Computed values

Within ωB97X-D3(BJ), the gas-phase ligand exchange NbH3Cl2 + AlH3 → NbH4Cl + AlH2Cl is found to have a Nb–Cl interatomic distance for the bond that reacts in the first reactant of 2.26 Å, a Mayer bond order in reactant 1 of the Nb–Cl bond involved in the reaction of 1.11, a q_Hirshfeld(Nb) in the first reactant of 0.62 e, a bond distance d(Al–H) (reactant 2, reacting bond) of 1.59 Å, a Mayer bond order of the reacting Al-H bond in the second reactant of 0.95 and a q_Hirshfeld(Al) in reactant 2 of 0.49 e.